DFT results

At the r²SCAN level, the N_O defect in a-Ga-Zn-O (Ga/Zn = 2/1) (charge +1, as N bonded to an O, with O bonded to Ga at 1.87 Å, Ga at 2.06 Å, and N bonded to Ga at 1.90 Å, Ga at 1.96 Å, Zn at 2.01 Å) (remark: a learned potential made the glass) shows an O–N bond length of 1.528 Å, a wavenumber of the highest harmonic normal mode of the defect in a frozen host of 788 cm-1, a QTAIM charge of that O atom of -0.92 e and a QTAIM charge of that N atom of -0.93 e.